Calculated properties

Compound; Space group; System; Theory; Theoretical band gap [eV]; experiment
WMoC2; Pmm2; -; HISS; 0.0; WMoC2 (hexagonal, P-6m2): band gap = 0 eV (a metal, no gap)
MgBi4O8; P-1; -2% biaxial strain in the (001) plane; GW (G0W0 from HSE06); 2.6; -
LaSi₂TaO₈; I4̄m2, no. 119; -; evGW0@PBEsol; 5.1; -
CaAuO2; C2/m; -; WC; 1.4; -